Relaxed structures from a DFT study of these cases:
- an S vacancy with added 2 F near the interface of amorphous HfO2 on monolayer MoS2
- an S vacancy near the interface of amorphous HfO2 on monolayer MoS2

They can include metastable forms and reference structures, such as a clean host or a free molecule. Learned potentials proposed many of the starting structures, and made any amorphous part.

A periodic cell (F2H8Hf46Mo16O96S31, charge -4), relaxed in r2SCAN+rVV10:
199
Lattice="12.6898 0 0 0 10.9897 0 0 0 19.6023" pbc="T T T"
S 4.701 1.423 1.31
S 7.901 1.451 1.304
S 9.455 4.175 1.444
S 7.832 6.891 1.437
S 11.045 6.9 1.44
S 6.28 9.614 1.401
S 9.48 9.683 1.411
S 1.564 1.416 1.543
S 11.085 1.464 1.452
S 6.119 4.138 1.539
S 12.657 4.175 1.483
S 1.534 6.94 1.486
S 4.639 6.969 1.538
S 12.659 9.687 1.459
S 3.134 4.174 1.579
S 3.088 9.809 1.554
Mo 6.311 0.515 2.781
Mo 9.448 0.539 2.929
Mo 7.84 3.239 2.946
Mo 12.582 0.5 3.041
Mo 11.029 3.279 3.028
Mo 6.259 6.04 3.042
Mo 9.426 6.006 2.993
Mo 12.633 6.014 3.031
Mo 7.861 8.746 2.962
Mo 4.706 8.814 3.034
Mo 11.049 8.752 2.97
Mo 3.27 0.726 3.096
Mo 4.579 3.012 3.103
Mo 1.509 3.272 3.089
Mo 3.094 6.06 3.092
Mo 1.502 8.748 3.05
S 7.778 1.403 4.436
S 6.225 4.108 4.546
S 9.388 4.171 4.542
S 11.001 6.931 4.535
S 9.438 9.681 4.479
S 6.282 9.801 4.513
S 1.466 1.416 4.612
S 10.954 1.429 4.588
S 12.594 4.199 4.606
S 1.501 6.94 4.638
S 7.862 6.949 4.569
S 4.706 6.986 4.607
S 12.604 9.652 4.56
S 3.127 9.781 4.592
S 3.098 4.207 4.674
F 4.258 1.666 4.766
H 8.929 10.263 6.613
H 11.516 7.371 6.687
F 7.338 2.448 6.982
O 2.434 1.958 7.282
O 12.163 2.539 7.321
H 6.254 5.465 7.27
O 11.937 10.599 7.298
O 12.204 7.461 7.369
O 9.169 10.823 7.364
Hf 10.794 1.201 7.517
O 3.539 6.705 7.54
H 8.667 2.722 7.586
O 1.494 4.741 7.619
O 6.598 6.315 7.581
O 5.114 3.968 7.717
O 4.234 9.71 7.879
O 1.831 9.658 8.033
O 9.502 2.799 8.107
Hf 3.46 4.851 8.194
Hf 2.957 0.389 8.316
O 4.962 1.011 8.326
Hf 1.061 2.821 8.377
O 11.042 4.998 8.444
O 7.492 8.998 8.454
Hf 12.569 9.223 8.45
Hf 6.192 2.591 8.576
Hf 0.075 5.82 8.598
Hf 3.207 8.163 8.738
Hf 5.895 10.19 8.881
Hf 7.137 7.089 9.235
O 1.263 7.451 9.183
O 7.388 0.657 9.273
O 0.995 1.076 9.342
O 9.003 6.353 9.429
O 10.615 8.776 9.4
Hf 9.054 10.079 9.369
O 10.511 0.622 9.462
O 2.997 3.243 9.55
O 7.416 4.213 9.488
Hf 9.547 4.314 9.569
O 5.231 8.046 9.64
O 0.694 4.239 10.052
O 3.51 5.689 10.079
O 3.084 0.086 10.339
O 0.372 9.653 10.414
O 12.098 6.52 10.469
O 5.822 2.504 10.601
O 11.113 3.162 10.597
O 8.357 8.518 10.825
O 5.712 10.542 10.818
Hf 10.114 7.301 10.923
O 3.015 8.242 10.911
O 6.482 6.17 11.022
O 8.519 2.63 11.089
Hf 1.098 0.466 11.228
Hf 0.809 7.872 11.244
Hf 10.261 1.532 11.299
Hf 2.696 4.056 11.336
O 8.825 10.906 11.298
Hf 7.037 1.062 11.394
O 10.173 5.297 11.41
Hf 4.582 6.819 11.389
Hf 6.771 4.122 11.489
Hf 12.1 4.677 11.66
Hf 3.963 10.08 11.853
O 1.398 5.578 12
O 1.706 2.296 12.081
O 4.75 4.492 12.148
O 11.537 8.226 12.136
O 11.985 0.74 12.227
O 5.258 8.537 12.467
O 2.01 10.231 12.543
Hf 8.175 9.291 12.738
O 8.091 4.673 13.017
O 9.187 7.379 12.977
O 4.443 0.49 13.117
O 6.737 2.443 13.05
O 1.393 7.908 13.119
O 7.087 10.897 13.175
O 9.754 1.675 13.303
O 3.675 6.612 13.261
O 12.248 3.594 13.382
O 9.868 9.82 13.52
O 2.689 4.052 13.621
O 12.114 6.163 13.707
Hf 1.703 6.092 14.045
Hf 1.256 2.604 14.138
Hf 10.963 7.944 14.062
Hf 11.103 0.348 14.152
O 5.948 5.997 14.179
Hf 8.455 3.002 14.255
Hf 5.824 0.875 14.446
Hf 4.544 4.521 14.404
Hf 7.989 6.27 14.383
Hf 5.014 7.829 14.362
O 7.165 8.323 14.416
Hf 1.527 9.461 14.435
O 12.172 9.577 14.562
O 1.632 0.545 14.679
O 3.479 9.087 14.87
O 4.7 2.527 15.059
O 9.934 6.184 15.142
Hf 11.489 4.781 15.21
O 12.371 1.765 15.337
O 0.861 4.557 15.339
O 1.284 7.534 15.449
O 7.479 1.773 15.53
O 10.113 3.273 15.451
O 7.747 4.518 15.486
O 3.309 5.743 15.525
O 5.658 10.23 15.623
O 10.117 0.524 15.821
O 9.855 8.711 15.888
O 2.194 2.606 16.092
O 5.182 7.763 16.384
O 5.233 4.505 16.536
O 11.918 6.52 16.491
O 7.788 6.903 16.465
Hf 7.041 8.866 16.63
Hf 1.224 0.728 16.726
O 1.571 9.683 16.681
Hf 3.84 9.512 16.875
Hf 11.163 2.079 17.041
Hf 4.175 2.493 17.041
Hf 10.097 7.118 17.129
O 8.021 10.521 17.142
O 3.294 0.537 17.242
O 11.768 4.067 17.17
Hf 1.166 3.989 17.313
Hf 7.15 5.049 17.324
Hf 0.754 7.728 17.313
O 12.016 0.119 17.39
Hf 10.194 10.187 17.393
Hf 7.691 1.536 17.516
Hf 3.749 5.988 17.468
O 5.737 1.582 17.797
O 2.992 7.911 17.798
O 1.562 5.921 17.871
O 11.514 8.489 17.938
O 0.489 2.207 18
O 3.193 4.001 18.024
O 7.808 3.418 18.093
O 5.585 9.416 18.118
O 9.704 1.244 18.181
O 9.109 5.641 18.196
O 8.827 8.495 18.234
O 5.62 6.004 18.488
H 5.784 10.149 18.717
H 9.458 4.946 18.773
H 8.68 8.34 19.177
H 5.7 6.465 19.338

A periodic cell (F2H8Hf46Mo16O96S31, charge +2), relaxed in r2SCAN+rVV10:
199
Lattice="12.6898 0 0 0 10.9897 0 0 0 19.6023" pbc="T T T"
S 2.402 1.384 1.443
S 11.912 1.356 1.427
S 11.909 6.856 1.438
S 0.813 9.637 1.421
S 5.537 1.368 1.5
S 8.687 1.372 1.456
S 0.841 4.13 1.45
S 3.952 4.15 1.529
S 7.099 4.13 1.501
S 10.309 4.107 1.452
S 2.402 6.882 1.498
S 8.685 6.861 1.48
S 4.005 9.647 1.492
S 7.118 9.619 1.524
S 10.312 9.621 1.456
S 5.519 6.899 1.568
Mo 0.807 0.458 2.976
Mo 3.954 0.473 3.035
Mo 10.307 0.463 2.989
Mo 2.376 3.199 3.025
Mo 8.717 3.205 3.014
Mo 11.923 3.199 2.994
Mo 0.8 5.952 3.026
Mo 10.306 5.95 2.998
Mo 2.385 8.738 3.023
Mo 8.723 8.695 3.034
Mo 11.927 8.704 2.984
Mo 7.129 0.463 3.065
Mo 5.527 3.2 3.074
Mo 3.953 5.966 3.105
Mo 7.123 5.957 3.074
Mo 5.543 8.722 3.104
F 2.345 1.368 4.221
S 11.907 1.363 4.523
S 11.883 6.869 4.538
S 10.346 9.604 4.525
S 0.806 9.653 4.549
S 5.52 1.367 4.617
S 8.743 1.388 4.578
S 0.798 4.099 4.578
S 3.926 4.096 4.639
S 7.145 4.109 4.611
S 10.329 4.116 4.556
S 2.348 6.907 4.614
S 8.745 6.865 4.595
S 7.163 9.623 4.637
S 3.928 9.668 4.618
S 5.551 6.877 4.66
F 3.236 1.609 6.701
H 9.472 9.885 6.67
H 12.073 7.775 6.837
H 9.507 3.405 7.061
O 12.348 10.541 7.086
O 12.469 2.477 7.224
Hf 11.163 1.057 7.348
H 6.895 5.388 7.346
O 0.207 7.713 7.335
O 9.586 10.64 7.254
O 7.374 6.226 7.466
O 4.15 6.551 7.566
O 9.444 2.79 7.811
O 5.885 3.839 7.774
O 5.02 9.701 7.758
O 2.069 4.523 7.944
O 2.595 9.788 7.905
O 5.848 1.036 8.136
Hf 3.849 0.451 8.16
Hf 4.147 4.708 8.251
Hf 0.775 6.047 8.421
O 11.986 4.744 8.488
O 8.226 8.842 8.477
Hf 0.663 9.61 8.506
Hf 7.236 2.585 8.597
Hf 3.951 8.178 8.645
Hf 0.843 2.893 8.83
Hf 6.693 10.145 8.771
O 2.01 7.55 9.078
O 8.139 0.642 9.204
O 0.967 0.826 9.218
Hf 7.884 6.882 9.218
O 10.969 0.684 9.269
O 2.835 2.101 9.29
O 9.88 6.333 9.318
O 11.422 8.845 9.428
Hf 9.756 9.958 9.363
O 8.132 4.432 9.521
O 5.948 7.908 9.513
Hf 10.276 4.302 9.628
O 3.908 3.025 9.662
O 4.324 5.438 10.125
O 3.81 10.951 10.159
O 11.965 3.036 10.346
O 0.214 6.458 10.344
O 6.664 2.515 10.475
O 1.574 3.965 10.48
O 1.213 9.652 10.479
O 6.476 10.485 10.692
O 3.773 8.191 10.786
O 9.16 8.456 10.82
O 9.364 2.68 10.883
Hf 10.91 7.288 10.899
Hf 1.919 0.545 11.074
O 7.217 6.199 11.095
Hf 11.032 1.465 11.217
Hf 1.603 7.838 11.195
O 9.566 10.886 11.246
O 10.964 5.22 11.341
Hf 5.308 6.846 11.329
Hf 7.759 0.995 11.36
Hf 3.444 4.014 11.527
Hf 7.506 4.136 11.546
Hf 0.235 4.729 11.784
Hf 4.712 10.113 11.79
O 2.2 5.652 12.02
O 0.087 0.757 12.132
O 12.348 8.139 12.082
O 2.64 2.18 12.189
O 5.571 4.353 12.256
O 5.941 8.552 12.426
O 2.813 10.33 12.491
Hf 8.988 9.267 12.729
O 5.36 0.604 12.878
O 7.604 2.414 12.944
O 8.883 4.675 12.993
O 10.01 7.358 12.96
O 2.214 7.95 13.066
O 7.876 10.857 13.134
O 10.53 1.694 13.19
O 4.474 6.567 13.222
O 0.376 3.53 13.368
O 10.698 9.817 13.454
O 0.203 6.111 13.646
O 3.446 4.084 13.654
Hf 11.776 7.954 14.037
Hf 11.905 0.379 14.085
Hf 2.502 6.136 14.057
Hf 2.088 2.549 14.176
Hf 9.27 3.008 14.217
O 6.74 5.987 14.222
Hf 5.786 7.815 14.326
Hf 6.606 0.883 14.379
Hf 5.337 4.523 14.429
Hf 8.785 6.277 14.371
O 7.939 8.322 14.368
Hf 2.328 9.504 14.379
O 0.285 9.62 14.498
O 2.511 0.548 14.722
O 4.262 9.081 14.845
O 5.489 2.514 15.055
O 10.731 6.181 15.126
Hf 12.284 4.775 15.216
O 0.504 1.722 15.336
O 1.646 4.573 15.347
O 10.924 3.245 15.413
O 2.023 7.575 15.407
O 8.241 1.786 15.451
O 8.562 4.517 15.475
O 4.106 5.792 15.526
O 6.427 10.277 15.584
O 10.916 0.537 15.77
O 10.674 8.716 15.842
O 3.002 2.613 16.12
O 8.58 6.931 16.45
O 5.974 7.809 16.369
O 0.014 6.517 16.471
O 6.017 4.488 16.575
Hf 7.811 8.902 16.567
O 2.365 9.678 16.683
Hf 2.025 0.715 16.753
Hf 4.615 9.509 16.85
Hf 11.958 2.067 17.018
Hf 4.977 2.478 17.05
Hf 10.88 7.12 17.093
O 8.809 10.543 17.1
O 12.545 4.057 17.177
O 4.087 0.538 17.304
Hf 1.952 3.995 17.308
Hf 7.935 5.062 17.287
Hf 1.531 7.736 17.283
Hf 10.983 10.188 17.323
O 0.104 0.122 17.414
Hf 8.489 1.565 17.422
Hf 4.529 5.987 17.464
O 3.797 7.913 17.826
O 6.551 1.565 17.855
O 2.346 5.928 17.891
O 12.307 8.478 17.94
O 1.285 2.212 18.029
O 8.571 3.434 18.11
O 3.989 3.995 18.06
O 6.384 9.506 18.115
O 10.47 1.268 18.167
O 9.897 5.66 18.213
O 9.633 8.525 18.214
H 6.565 10.408 18.427
O 6.423 6.087 18.5
H 10.285 4.854 18.573
H 6.6 6.935 18.926
H 9.493 8.329 19.145

A periodic cell (F2H8Hf46Mo16O96S31, charge +2), relaxed in r2SCAN+rVV10:
199
Lattice="12.6898 0 0 0 10.9897 0 0 0 19.6023" pbc="T T T"
S 2.301 1.315 1.425
S 8.595 1.305 1.448
S 11.812 1.291 1.427
S 10.213 4.042 1.442
S 0.739 4.068 1.437
S 11.812 6.795 1.43
S 0.713 9.574 1.414
S 5.44 1.298 1.481
S 3.852 4.082 1.509
S 7.005 4.062 1.482
S 2.304 6.818 1.485
S 5.421 6.828 1.547
S 8.592 6.798 1.465
S 7.023 9.549 1.514
S 3.908 9.579 1.477
S 10.216 9.56 1.46
Mo 0.71 0.395 2.968
Mo 3.856 0.406 3.018
Mo 7.032 0.396 3.05
Mo 10.209 0.401 2.992
Mo 2.278 3.132 3.005
Mo 8.619 3.139 3.002
Mo 11.826 3.136 2.987
Mo 0.704 5.889 3.014
Mo 10.209 5.886 2.987
Mo 8.624 8.627 3.027
Mo 11.831 8.639 2.979
Mo 2.289 8.672 3.012
Mo 5.429 3.132 3.053
Mo 3.856 5.896 3.088
Mo 7.027 5.89 3.055
Mo 5.446 8.652 3.088
F 2.243 1.308 4.189
S 11.81 1.304 4.526
S 10.229 4.053 4.545
S 11.786 6.8 4.529
S 10.244 9.536 4.521
S 0.713 9.591 4.537
S 5.42 1.3 4.598
S 8.636 1.323 4.572
S 0.707 4.037 4.563
S 3.829 4.024 4.621
S 7.044 4.043 4.593
S 2.256 6.839 4.601
S 5.455 6.806 4.642
S 8.645 6.796 4.581
S 3.835 9.601 4.605
S 7.063 9.556 4.625
F 3.061 1.289 6.553
H 12.072 7.878 6.727
H 9.549 9.914 6.676
H 9.621 3.413 7.075
O 12.533 10.623 7.124
O 12.56 2.517 7.222
O 0.209 7.777 7.214
O 9.753 10.641 7.27
Hf 11.286 1.081 7.386
H 6.915 5.453 7.368
O 7.422 6.279 7.475
O 4.199 6.552 7.598
O 9.533 2.813 7.835
O 5.963 3.931 7.795
O 5.051 9.774 7.772
O 2.043 4.727 7.909
O 2.654 9.81 7.94
O 5.912 1.095 8.115
Hf 3.858 0.521 8.165
Hf 4.191 4.696 8.332
Hf 0.718 6.136 8.365
O 11.985 4.788 8.459
O 8.286 8.89 8.476
Hf 0.739 9.511 8.462
Hf 7.282 2.628 8.579
O 3.398 2.655 8.588
Hf 3.984 8.211 8.601
Hf 1.009 3.007 8.757
Hf 6.745 10.198 8.758
O 1.975 7.638 9.023
O 8.23 0.661 9.184
Hf 7.926 6.925 9.226
O 11.158 0.654 9.308
O 1.424 1.107 9.259
O 9.915 6.356 9.336
O 11.47 8.794 9.399
Hf 9.837 9.967 9.367
O 8.186 4.467 9.534
O 5.997 7.987 9.502
Hf 10.319 4.323 9.625
O 4.174 3.026 9.771
O 3.814 0.188 10.194
O 4.305 5.536 10.185
O 12.063 3.075 10.33
O 0.282 6.453 10.35
O 1.19 9.713 10.439
O 6.755 2.532 10.466
O 1.716 3.889 10.475
O 3.777 8.295 10.721
O 6.513 10.563 10.674
O 9.209 8.475 10.82
O 9.438 2.696 10.872
Hf 10.955 7.283 10.913
O 7.203 6.225 11.087
Hf 1.916 0.553 11.161
Hf 11.099 1.515 11.216
Hf 1.621 7.892 11.181
O 9.653 10.909 11.24
Hf 7.861 1.028 11.335
O 11.029 5.225 11.344
Hf 5.316 6.956 11.288
Hf 7.535 4.164 11.548
Hf 3.526 4.02 11.565
Hf 0.311 4.696 11.74
Hf 4.749 10.218 11.761
O 2.225 5.626 12.027
O 12.39 8.172 12.077
O 0.108 0.774 12.165
O 2.677 2.182 12.238
O 5.618 4.273 12.288
O 5.925 8.629 12.429
O 2.847 10.303 12.492
Hf 9.031 9.282 12.725
O 5.342 0.645 12.927
O 7.669 2.419 12.933
O 8.922 4.695 12.983
O 10.055 7.369 12.956
O 2.248 7.949 13.047
O 7.894 10.864 13.094
O 10.567 1.712 13.192
O 4.511 6.576 13.173
O 0.41 3.549 13.366
O 10.727 9.829 13.47
O 0.238 6.132 13.648
O 3.488 4.099 13.682
Hf 2.535 6.143 14.047
Hf 11.819 7.959 14.043
Hf 11.922 0.389 14.104
Hf 2.118 2.564 14.195
Hf 9.309 3.028 14.217
O 6.772 6.001 14.208
Hf 5.804 7.824 14.307
O 7.967 8.335 14.343
Hf 6.655 0.9 14.369
Hf 5.384 4.527 14.436
Hf 8.816 6.294 14.364
Hf 2.362 9.503 14.384
O 0.318 9.63 14.498
O 2.53 0.548 14.727
O 4.29 9.085 14.863
O 5.539 2.523 15.072
O 10.76 6.191 15.124
Hf 12.32 4.791 15.205
O 0.529 1.734 15.343
O 10.959 3.262 15.415
O 1.683 4.586 15.351
O 2.053 7.585 15.397
O 8.284 1.802 15.451
O 8.585 4.533 15.467
O 4.16 5.839 15.506
O 6.472 10.301 15.575
O 10.936 0.554 15.783
O 10.708 8.73 15.843
O 3.033 2.616 16.13
O 8.613 6.948 16.436
O 6.016 7.831 16.352
O 0.045 6.536 16.458
O 6.048 4.509 16.576
Hf 7.843 8.92 16.552
O 2.391 9.684 16.69
Hf 2.05 0.719 16.758
Hf 4.65 9.517 16.853
Hf 11.987 2.086 17.025
Hf 5.009 2.479 17.056
Hf 10.91 7.128 17.09
O 8.841 10.557 17.107
O 12.577 4.076 17.175
O 4.115 0.545 17.309
Hf 1.981 4.005 17.311
Hf 7.964 5.082 17.282
Hf 1.561 7.746 17.277
Hf 11.009 10.198 17.329
O 0.129 0.133 17.418
Hf 8.521 1.579 17.425
Hf 4.563 5.999 17.455
O 3.836 7.923 17.824
O 6.584 1.575 17.865
O 2.378 5.94 17.88
O 12.336 8.483 17.943
O 1.308 2.223 18.031
O 8.594 3.452 18.104
O 4.023 4.01 18.052
O 6.424 9.515 18.107
O 10.498 1.289 18.175
O 9.923 5.674 18.211
O 9.66 8.53 18.205
H 6.607 10.415 18.424
O 6.458 6.119 18.49
H 10.305 4.866 18.575
H 6.632 6.972 18.907
H 9.514 8.342 19.137

A periodic cell (F2H8Hf46Mo16O96S31, charge +2), relaxed in HSE06+D3(BJ):
199
Lattice="12.6898 0 0 0 10.9897 0 0 0 19.6023" pbc="T T T"
S 0.604 9.547 1.448
S 2.195 1.278 1.456
S 5.34 1.257 1.487
S 8.508 1.27 1.465
S 11.716 1.256 1.467
S 0.637 4.034 1.466
S 3.743 4.041 1.514
S 6.912 4.024 1.488
S 10.123 4.012 1.468
S 2.198 6.787 1.499
S 5.324 6.788 1.543
S 8.503 6.764 1.482
S 11.713 6.765 1.462
S 3.804 9.547 1.488
S 6.928 9.508 1.517
S 10.114 9.523 1.496
Mo 0.611 0.361 2.988
Mo 3.761 0.369 3.015
Mo 6.936 0.358 3.032
Mo 10.107 0.367 3.002
Mo 2.179 3.099 3.01
Mo 5.332 3.095 3.033
Mo 8.521 3.103 2.998
Mo 11.727 3.105 2.999
Mo 0.606 5.858 3.017
Mo 6.93 5.853 3.038
Mo 10.111 5.854 2.995
Mo 2.19 8.639 3.01
Mo 8.52 8.589 3.025
Mo 11.729 8.604 2.993
Mo 3.759 5.861 3.067
Mo 5.348 8.614 3.067
F 2.151 1.273 4.189
S 8.527 1.287 4.548
S 11.704 1.272 4.519
S 0.611 4.013 4.547
S 10.123 4.019 4.529
S 11.689 6.768 4.524
S 0.617 9.548 4.525
S 10.13 9.499 4.51
S 5.336 1.266 4.559
S 3.742 3.997 4.583
S 6.94 4.008 4.557
S 2.169 6.805 4.571
S 5.357 6.77 4.599
S 8.536 6.759 4.558
S 6.956 9.52 4.589
S 3.747 9.558 4.573
F 3.117 1.285 6.542
H 12.095 7.843 6.712
H 9.656 9.921 6.66
H 9.621 3.416 7.073
O 12.557 10.62 7.133
O 12.581 2.517 7.234
O 0.222 7.76 7.209
O 9.779 10.643 7.278
Hf 11.32 1.077 7.397
H 6.94 5.462 7.389
O 7.458 6.277 7.488
O 4.197 6.556 7.618
O 9.533 2.824 7.832
O 5.981 3.948 7.816
O 5.067 9.787 7.792
O 2.056 4.733 7.93
O 2.671 9.826 7.953
O 5.937 1.104 8.114
Hf 3.88 0.53 8.171
Hf 4.206 4.704 8.349
Hf 0.737 6.14 8.38
O 12.008 4.794 8.478
O 8.298 8.9 8.502
Hf 0.757 9.499 8.465
Hf 7.3 2.646 8.59
O 3.42 2.667 8.607
Hf 3.996 8.223 8.607
Hf 1.011 3.025 8.777
Hf 6.767 10.22 8.759
O 1.978 7.657 9.025
O 8.249 0.667 9.192
Hf 7.941 6.934 9.237
O 11.175 0.652 9.318
O 1.439 1.138 9.287
O 9.926 6.358 9.36
O 11.488 8.793 9.401
Hf 9.859 9.97 9.375
O 6.004 7.975 9.504
Hf 10.339 4.33 9.646
O 8.21 4.464 9.555
O 4.172 3.038 9.77
O 3.829 0.196 10.201
O 4.322 5.531 10.205
O 12.074 3.085 10.343
O 0.31 6.464 10.362
O 1.205 9.724 10.439
O 6.782 2.539 10.477
O 1.73 3.902 10.494
O 3.79 8.296 10.715
O 6.531 10.568 10.673
O 9.244 8.486 10.835
O 9.465 2.699 10.881
Hf 10.979 7.289 10.92
O 7.208 6.227 11.087
Hf 1.936 0.56 11.169
Hf 11.118 1.52 11.222
Hf 1.64 7.908 11.192
O 9.672 10.916 11.245
Hf 7.881 1.034 11.339
Hf 5.328 6.965 11.29
O 11.056 5.237 11.353
Hf 3.542 4.023 11.577
Hf 7.548 4.169 11.564
Hf 0.335 4.713 11.759
Hf 4.772 10.237 11.766
O 2.246 5.629 12.044
O 12.413 8.176 12.08
O 0.128 0.784 12.169
O 2.695 2.189 12.248
O 5.64 4.272 12.307
O 5.921 8.633 12.431
O 2.872 10.305 12.493
Hf 9.064 9.296 12.734
O 5.378 0.659 12.923
O 7.701 2.422 12.938
O 8.935 4.705 12.998
O 10.08 7.385 12.969
O 2.277 7.953 13.051
O 7.916 10.869 13.091
O 10.595 1.724 13.195
O 4.542 6.572 13.188
O 0.439 3.562 13.377
O 10.756 9.839 13.476
O 3.507 4.106 13.688
O 0.261 6.14 13.662
Hf 11.843 7.976 14.043
Hf 11.952 0.4 14.102
Hf 2.556 6.15 14.054
Hf 2.138 2.574 14.202
Hf 9.34 3.042 14.223
O 6.797 6.016 14.224
Hf 5.827 7.835 14.308
O 7.988 8.344 14.342
Hf 6.686 0.919 14.365
Hf 5.402 4.547 14.441
Hf 8.842 6.307 14.379
Hf 2.385 9.508 14.387
O 0.347 9.646 14.479
O 2.543 0.551 14.732
O 4.312 9.089 14.868
O 5.567 2.536 15.079
O 10.793 6.215 15.135
Hf 12.348 4.806 15.219
O 0.554 1.742 15.344
O 10.988 3.279 15.412
O 1.707 4.588 15.358
O 2.048 7.595 15.397
O 8.31 1.818 15.454
O 8.62 4.553 15.478
O 4.174 5.845 15.516
O 6.499 10.313 15.565
O 10.969 0.565 15.781
O 10.774 8.736 15.847
O 3.055 2.616 16.132
O 8.634 6.975 16.446
O 6.033 7.855 16.354
O 0.071 6.512 16.503
O 6.066 4.525 16.58
Hf 7.846 8.946 16.55
O 2.417 9.687 16.692
Hf 2.078 0.724 16.759
Hf 4.663 9.515 16.855
Hf 12.018 2.086 17.024
Hf 5.033 2.478 17.058
Hf 10.945 7.142 17.104
O 8.87 10.565 17.1
O 12.607 4.063 17.178
O 4.135 0.549 17.309
Hf 2.006 4.002 17.314
Hf 7.987 5.097 17.287
Hf 1.588 7.741 17.283
Hf 11.04 10.208 17.318
O 0.154 0.144 17.423
Hf 8.546 1.589 17.426
Hf 4.579 5.993 17.463
O 3.851 7.922 17.825
O 6.607 1.574 17.864
O 2.412 5.934 17.89
O 12.382 8.485 17.948
O 1.341 2.222 18.031
O 8.6 3.462 18.101
O 4.046 4.005 18.052
O 6.437 9.562 18.098
O 10.518 1.3 18.166
O 9.942 5.683 18.214
O 9.725 8.555 18.212
H 6.6 10.478 18.369
O 6.471 6.115 18.5
H 10.317 4.875 18.572
H 6.649 6.943 18.95
H 9.608 8.444 19.155
